Calculated properties

Within Band-to-band tunnelling model with HSE06 gap and PBE momentum matrix elements, a cubic (3C) SiC layer with a thickness of 10 µm and a doping density of 5 × 10¹⁵ cm⁻³ (remark: an upper limit) is found to have a common logarithm of the tunnelling current at the onset of breakdown of -20 A/cm².
Within Quantum ESPRESSO (PBE), a cubic (3C) BP layer with a thickness of 12 µm and a doping density of 2 × 10¹⁵ cm⁻³ (remark: an upper limit) is found to have a common logarithm of the tunnelling current at the onset of breakdown of -20 A/cm².
Within VASP (PBE), a 10-µm-thick diamond-cubic carbon drift layer doped at 5×10¹⁵ cm⁻³ (remark: an upper limit) is found to have a common logarithm of the tunnelling current at the onset of breakdown of -20 A/cm².
Within band-to-band tunnelling in the simulated diode, from HSE06-matched PBE bands, a doped AlGaAs$_2$ layer (d = 1.55 µm, N = 1·10¹⁵ cm⁻³) (remark: an upper limit) is found to have a common logarithm of the tunnelling current at the onset of breakdown of -20 A/cm².
Within VASP (mBJ), a doped Ga$_2$AsP layer (d = 1.13 µm, N = 1·10¹⁵ cm⁻³) (remark: an upper limit) is found to have a common logarithm of the tunnelling current at the onset of breakdown of -20 A/cm².
a doped Al$_3$GaAs$_4$ layer (d = 1.65 µm, N = 1·10¹⁵ cm⁻³) was studied in VASP (mBJ) (remark: an upper limit), where its common logarithm of the tunnelling current at the onset of breakdown equals -20 A/cm².
Within band-to-band tunnelling in the simulated diode, from HSE06-matched PBE bands, a doped AlGaAsP layer (d = 1.42 µm, N = 1·10¹⁵ cm⁻³) (remark: an upper limit) is found to have a common logarithm of the tunnelling current at the onset of breakdown of -20 A/cm².
Within VASP (mBJ), 0.65 µm of Al3InP4, doped to 3e16 cm⁻³ (remark: an upper limit) is found to have a common logarithm of the tunnelling current at the onset of breakdown of -20 A/cm².